Crystal	Case	Theory	Remark	Reactant adsorption energy (negative if bound) [eV]	Reaction energy from separated reactants to separated products [eV]	E(adsorbed products) − E(separated reactants) [eV]	Desorption energy E_des of the volatile product [eV]
Si(111) with a monolayer of H (one on each outermost Si atom)	etch step (*Si)SiF3 + HCl(g) → *SiH + SiClF3(g) (HCl breaking the last Si-Si back bond), periodic slab with a lateral area of 1.15 nm²	RPBE//r2SCAN+rVV10	not checked against measurements	0.04	-0.80	-0.70	-0.10